Calculated properties

Formula; Space group; System; Functional; Calculated E_gap [eV]
PbSn₄Se₅(110); I4/mmm; 9.0 Å film; PBEsol; 0.2
Ca₂Cu(010); Pnma; 8.3 Å film; PBEsol; 0.0